{"compound": "chalcopyrite AgGaTe2", "system": "Pb_Ga center, 1 of 8 replaced", "method": "DFT (PBEsol)", "remark": "doubtful", "total magnetic moment per cell [μ_B]": 0.495, "largest local spin magnetic moment μ_spin [μ_B]": 0.041}